According to r2SCAN, Nd2W2C3 (space group C2/m) has a bulk modulus K of 162 GPa.

According to r2SCAN, Ba3Y4O9 (space group R32) has a bulk modulus K of 109 GPa.

According to r2SCAN+D4, HoSeBr (space group Pmmn) has a bulk modulus K of 24 GPa.

According to r2SCAN, MgNb3Ru4 (space group Im-3m) has a bulk modulus K of 231 GPa.

According to r2SCAN, Y2HfN3 (space group P-3m1) has a bulk modulus K of 204 GPa.

According to r2SCAN, Zr7TaN8 (space group Fm-3m) has a bulk modulus K of 274 GPa.

According to r2SCAN, CsAs3O8 (space group C2/c) has a bulk modulus K of 67 GPa.

According to r2SCAN, HfCoZn (space group Imma) has a bulk modulus K of 136 GPa.